DFT results

Calculations on GaMnN2 [I-42d] with r2SCAN yield a ΔH_f of -0.42 eV atom⁻¹.
Calculations on Co2Cr3SiC [Fd-3m] with r2SCAN yield a ΔH_f of -0.14 eV atom⁻¹.